| Formula | Symmetry | Method | Calculated E<sub>gap</sub> [eV] |
|---|---|---|---|
| AcAlSiH | P3m1, trigonal | r2SCAN meta-GGA | 0.00 |
| Na<sub>3</sub>PbSb<sub>3</sub>Te<sub>7</sub> | R3, rhombohedral | HSE06 hybrid DFT | 1.18 |
| La<sub>2</sub>BeO<sub>4</sub> | P2<sub>1</sub>/c, monoclinic | DD-r2SCANH with spin-orbit coupling | 6.39 |
| BaBeAlI7 | P1 | r2SCAN+rVV10 | 3.44 |
| TcAsS | P-1 | HSE06 hybrid DFT | 0.00 |
| Li<sub>2</sub>AgBi | F-43m, cubic | HSE06 hybrid DFT | 0.00 |
| RbCu2TaS4 | Pma2 | HSE06 hybrid DFT | 3.09 |
| Li<sub>3</sub>PO<sub>2</sub>S<sub>2</sub> | Pc, monoclinic | r2SCAN+rVV10 | 4.25 |